First-principles data

When a (11-20)-oriented ordered LiBa0.5Ca0.5P surface in #164 (4.4 Å thin film) is calculated with r²SCAN+SOC, the CBM depth below vacuum is 2.07 eV. We ran rev-vdW-DF2 on a (001)-oriented TaAgSrS4 surface in #11 (7.7 Å thin film) and found that its CBM depth below vacuum is 3.64 eV. When a (010)-oriented Ga2InSb3 surface in #36 (11.4 Å thin film) is calculated with TASK, the CBM depth below vacuum is 3.74 eV. We ran HSEsol on a (001)-oriented CoPSe surface in #198 (13.8 Å thin film) and found that its CBM depth below vacuum is 4.61 eV. When a (11-20)-oriented WAl2O6 surface in #162 (7.2 Å thin film) is calculated with PBEsol (remark: doubtful: the cell's symmetry or starting geometry may have kept it from a lower structure), the CBM depth below vacuum is 5.19 eV. When a (010)-oriented SnSeTe surface in #62 (8.0 Å thin film) is calculated with WC, the CBM depth below vacuum is 4.36 eV. We ran r²SCAN on a (110)-oriented CaLi2I4 surface in #12 (13.0 Å thin film) and found that its CBM depth below vacuum is 2.43 eV. When a sheet of Pt2SSe3 is calculated with r²SCAN, the CBM depth below vacuum is 4.44 eV.